tetragonal ScRuSbO₆ (P4₂nm) by DFT-r2SCAN => highest phonon frequency ω_max 769 cm-1, average phonon wavenumber 394 cm-1, Debye temperature from the mean phonon frequency 756 K, largest frequency gap in the phonon band structure 44 cm-1, vibrational zero-point energy 73.3 meV/atom, heat capacity per unit mass at constant volume and 298 K 0.452 J g⁻¹ K⁻¹
monoclinic manganese platinum selenide (MnPtSe₄) (C2/m) by r2SCAN+rVV10 => highest phonon frequency ω_max 279 cm-1, average phonon wavenumber 162 cm-1, Debye temperature from the mean phonon frequency 311 K, largest frequency gap in the phonon band structure 0 cm-1, vibrational zero-point energy 30.2 meV/atom, heat capacity per unit mass at constant volume and 298 K 0.250 J g⁻¹ K⁻¹
Co₃Al₂Si₃O₁₂ garnet by r2SCAN+U => highest phonon frequency ω_max 1039 cm-1, average phonon wavenumber 464 cm-1, Debye temperature from the mean phonon frequency 891 K, largest frequency gap in the phonon band structure 163 cm-1, vibrational zero-point energy 86.4 meV/atom, heat capacity per unit mass at constant volume and 298 K 0.657 J g⁻¹ K⁻¹
tetragonal MgGa₂SiAs₄ (I-42m) by DFT-r2SCAN => highest phonon frequency ω_max 401 cm-1, highest zone-center longitudinal optical phonon frequency 397 cm-1, average phonon wavenumber 205 cm-1, Debye temperature from the mean phonon frequency 394 K, largest frequency gap in the phonon band structure 55 cm-1, vibrational zero-point energy 38.2 meV/atom
PbFCl-type praseodymium oxychloride (P4/nmm) by DFT-r2SCAN => highest phonon frequency ω_max 557 cm-1, highest zone-center longitudinal optical phonon frequency 545 cm-1, average phonon wavenumber 236 cm-1, Debye temperature from the mean phonon frequency 453 K, largest frequency gap in the phonon band structure 84 cm-1, vibrational zero-point energy 43.9 meV/atom
Ba3Si2P4 (C2/c) by r2SCAN+rVV10 => highest phonon frequency ω_max 475 cm-1, highest zone-center longitudinal optical phonon frequency 475 cm-1, average phonon wavenumber 204 cm-1, Debye temperature from the mean phonon frequency 392 K, largest frequency gap in the phonon band structure 59 cm-1, vibrational zero-point energy 38.0 meV/atom
monoclinic SrHPO₃·H₂O (P2₁/c) by r2SCAN+rVV10 => highest phonon frequency ω_max 3448 cm-1, highest zone-center longitudinal optical phonon frequency 3448 cm-1, average phonon wavenumber 814 cm-1, Debye temperature from the mean phonon frequency 1561 K, largest frequency gap in the phonon band structure 845 cm-1, vibrational zero-point energy 151.4 meV/atom
LiSbO3 (Pnna) by DFT-r2SCAN => highest phonon frequency ω_max 792 cm-1, highest zone-center longitudinal optical phonon frequency 792 cm-1, average phonon wavenumber 399 cm-1, Debye temperature from the mean phonon frequency 764 K, largest frequency gap in the phonon band structure 0 cm-1, vibrational zero-point energy 74.1 meV/atom
Al2SeS2 (I41md) by r2SCAN+rVV10 => highest phonon frequency ω_max 528 cm-1, highest zone-center longitudinal optical phonon frequency 528 cm-1, average phonon wavenumber 265 cm-1, Debye temperature from the mean phonon frequency 507 K, largest frequency gap in the phonon band structure 24 cm-1, vibrational zero-point energy 49.2 meV/atom
monoclinic NaH₂AsO₄·H₂O (P2₁/m) by r2SCAN+rVV10 => highest phonon frequency ω_max 3559 cm-1, highest zone-center longitudinal optical phonon frequency 3559 cm-1, average phonon wavenumber 842 cm-1, Debye temperature from the mean phonon frequency 1615 K, largest frequency gap in the phonon band structure 1036 cm-1, vibrational zero-point energy 156.5 meV/atom
double perovskite tricalcium tungstate by DFT-r2SCAN => highest phonon frequency ω_max 817 cm-1, average phonon wavenumber 337 cm-1, Debye temperature from the mean phonon frequency 647 K, largest frequency gap in the phonon band structure 63 cm-1, vibrational zero-point energy 62.7 meV/atom, heat capacity per unit mass at constant volume and 298 K 0.490 J g⁻¹ K⁻¹
trigonal manganese niobium oxide (Mn₄Nb₂O₉) (P-3c1) by r2SCAN+U => highest phonon frequency ω_max 757 cm-1, average phonon wavenumber 330 cm-1, Debye temperature from the mean phonon frequency 634 K, largest frequency gap in the phonon band structure 0 cm-1, vibrational zero-point energy 61.5 meV/atom, heat capacity per unit mass at constant volume and 298 K 0.539 J g⁻¹ K⁻¹
rhombohedral barium strontium telluride (BaSrTe₂) (R-3m) by r2SCAN+rVV10 => highest phonon frequency ω_max 157 cm-1, highest zone-center longitudinal optical phonon frequency 157 cm-1, average phonon wavenumber 90 cm-1, Debye temperature from the mean phonon frequency 172 K, largest frequency gap in the phonon band structure 0 cm-1, vibrational zero-point energy 16.7 meV/atom
orthorhombic Ta₄BTe₈ (Pbam) by r2SCAN+rVV10 => highest phonon frequency ω_max 708 cm-1, average phonon wavenumber 163 cm-1, Debye temperature from the mean phonon frequency 314 K, largest frequency gap in the phonon band structure 344 cm-1, vibrational zero-point energy 30.4 meV/atom, heat capacity per unit mass at constant volume and 298 K 0.172 J g⁻¹ K⁻¹
cubic Pd-In compound Pd₃In (Pm-3m) by DFT-r2SCAN => highest phonon frequency ω_max 206 cm-1, average phonon wavenumber 126 cm-1, Debye temperature from the mean phonon frequency 242 K, largest frequency gap in the phonon band structure 0 cm-1, vibrational zero-point energy 23.4 meV/atom, heat capacity per unit mass at constant volume and 298 K 0.222 J g⁻¹ K⁻¹
triclinic calcium tin oxide (CaSn₂O₅) (P-1) by DFT-r2SCAN => highest phonon frequency ω_max 743 cm-1, highest zone-center longitudinal optical phonon frequency 743 cm-1, average phonon wavenumber 353 cm-1, Debye temperature from the mean phonon frequency 677 K, largest frequency gap in the phonon band structure 0 cm-1, vibrational zero-point energy 65.6 meV/atom
CrSe2 (P63/mmc) by r2SCAN+rVV10 (remark: may be too low, without LO-TO splitting) => highest phonon frequency ω_max 337 cm-1
rhombohedral strontium cerium nitride (SrCeN₂) (R-3m) by DFT-r2SCAN => highest phonon frequency ω_max 514 cm-1, highest zone-center longitudinal optical phonon frequency 509 cm-1, average phonon wavenumber 228 cm-1, Debye temperature from the mean phonon frequency 437 K, largest frequency gap in the phonon band structure 0 cm-1, vibrational zero-point energy 42.4 meV/atom
Ba4GaTaO8 (Cmmm) by DFT-r2SCAN => highest phonon frequency ω_max 762 cm-1, average phonon wavenumber 271 cm-1, Debye temperature from the mean phonon frequency 520 K, largest frequency gap in the phonon band structure 68 cm-1, vibrational zero-point energy 50.4 meV/atom, heat capacity per unit mass at constant volume and 298 K 0.317 J g⁻¹ K⁻¹
rhombohedral barium cerium manganese oxide (Ba₄CeMn₃O₁₂) (R-3m) by r2SCAN+U => highest phonon frequency ω_max 767 cm-1, average phonon wavenumber 313 cm-1, Debye temperature from the mean phonon frequency 600 K, largest frequency gap in the phonon band structure 14 cm-1, vibrational zero-point energy 58.1 meV/atom, heat capacity per unit mass at constant volume and 298 K 0.383 J g⁻¹ K⁻¹
YTa7O19 (P-6c2) by DFT-r2SCAN => highest phonon frequency ω_max 991 cm-1, average phonon wavenumber 377 cm-1, Debye temperature from the mean phonon frequency 724 K, largest frequency gap in the phonon band structure 31 cm-1, vibrational zero-point energy 70.2 meV/atom, heat capacity per unit mass at constant volume and 298 K 0.303 J g⁻¹ K⁻¹
orthorhombic potassium gold sulfide (KAuS) (Cmcm) by r2SCAN+rVV10 => highest phonon frequency ω_max 349 cm-1, highest zone-center longitudinal optical phonon frequency 349 cm-1, average phonon wavenumber 143 cm-1, Debye temperature from the mean phonon frequency 275 K, largest frequency gap in the phonon band structure 92 cm-1, vibrational zero-point energy 26.7 meV/atom
cubic PbS (lead(II) sulfide) (Pm-3m) by DFT-r2SCAN (remark: has imaginary modes; may be too low, without LO-TO splitting) => highest phonon frequency ω_max 241 cm-1
hexagonal TiS₂ (titanium disulfide) (P6₃/mmc) by r2SCAN+rVV10 (remark: has imaginary modes; may be too low, without LO-TO splitting) => highest phonon frequency ω_max 404 cm-1
orthorhombic BaTiOF₄ (Pbcm) by DFT-r2SCAN => highest phonon frequency ω_max 860 cm-1, highest zone-center longitudinal optical phonon frequency 860 cm-1, average phonon wavenumber 285 cm-1, Debye temperature from the mean phonon frequency 546 K, largest frequency gap in the phonon band structure 0 cm-1, vibrational zero-point energy 52.9 meV/atom
LaPtSi2 (Cmcm) by DFT-r2SCAN => highest phonon frequency ω_max 370 cm-1, average phonon wavenumber 194 cm-1, Debye temperature from the mean phonon frequency 373 K, largest frequency gap in the phonon band structure 26 cm-1, vibrational zero-point energy 36.1 meV/atom, heat capacity per unit mass at constant volume and 298 K 0.234 J g⁻¹ K⁻¹
Ca4Bi6O13 (Amm2) by DFT-r2SCAN => highest phonon frequency ω_max 733 cm-1, highest zone-center longitudinal optical phonon frequency 715 cm-1, average phonon wavenumber 266 cm-1, Debye temperature from the mean phonon frequency 511 K, largest frequency gap in the phonon band structure 36 cm-1, vibrational zero-point energy 49.5 meV/atom
MnS2O6F2 (P-3) by r2SCAN+U+rVV10 => highest phonon frequency ω_max 1347 cm-1, highest zone-center longitudinal optical phonon frequency 1347 cm-1, average phonon wavenumber 489 cm-1, Debye temperature from the mean phonon frequency 938 K, largest frequency gap in the phonon band structure 229 cm-1, vibrational zero-point energy 90.9 meV/atom
orthorhombic RhVO₄ (rhodium vanadate) (Cmcm) by DFT-r2SCAN => highest phonon frequency ω_max 967 cm-1, highest zone-center longitudinal optical phonon frequency 951 cm-1, average phonon wavenumber 425 cm-1, Debye temperature from the mean phonon frequency 815 K, largest frequency gap in the phonon band structure 110 cm-1, vibrational zero-point energy 79.0 meV/atom
triclinic SrH₄P₂O₆ (P-1) by r2SCAN+rVV10 => highest phonon frequency ω_max 3301 cm-1, highest zone-center longitudinal optical phonon frequency 3301 cm-1, average phonon wavenumber 791 cm-1, Debye temperature from the mean phonon frequency 1518 K, largest frequency gap in the phonon band structure 1187 cm-1, vibrational zero-point energy 147.2 meV/atom
monoclinic Ba₃Ge₂N₂ (P2₁/m) by r2SCAN+rVV10 => highest phonon frequency ω_max 631 cm-1, average phonon wavenumber 187 cm-1, Debye temperature from the mean phonon frequency 358 K, largest frequency gap in the phonon band structure 139 cm-1, vibrational zero-point energy 34.8 meV/atom, heat capacity per unit mass at constant volume and 298 K 0.271 J g⁻¹ K⁻¹
MgMn(CO3)2 (R-3) by r2SCAN+U => highest phonon frequency ω_max 1576 cm-1, highest zone-center longitudinal optical phonon frequency 1576 cm-1, average phonon wavenumber 575 cm-1, Debye temperature from the mean phonon frequency 1104 K, largest frequency gap in the phonon band structure 322 cm-1, vibrational zero-point energy 107.0 meV/atom